Simulation summary

- NTi, (11-20) thin film, ~7 Å thick: LDA (VWN) net magnetic moment 0.06 μB/atom
- monoclinic Fe2Ni3 (C2/m, No. 12): MACE-MPA-0 (machine-learned potential) lowest optical phonon at the zone centre (negative if imaginary) 145.0 cm⁻¹